1. Pb₂AsI (R3̄m, rhombohedral): HSE06 with spin-orbit coupling calculated E_gap 0.00 eV
2. PtZr₂Ge (P2₁/m, monoclinic): r2SCAN calculated E_gap 0.00 eV